Crystal, Case, Functional, Remark, Minimum N–H bond length [angstrom], d_max(N–H) [angstrom], N-Si bond distance [angstrom], Surface–adsorbate N–Sn bond length [angstrom], Shortest H···N distance as hydrogen-bond donor [angstrom]
amorphous Si3N4 surface with 4.3 NH2 and 4.3 NH groups per nm², "surface N atom (bonded to 2 H and Si, and to Sn of the adsorbate; donating 2 H bonds to N; 0.9 Å below the adsorbate-free surface's top heavy atom) beside intact adsorbed Sn(NMe2)4, areal coverage of 0.86 per square nanometer", r2SCAN+rVV10, "one small patch, and a learned potential made the glass; the surface is metastable, as it has a lower form; partly dissociated, with a bond stretched by over 18%; a bond of the surface opens", 1.03, 1.05, 1.78, 2.25, 1.78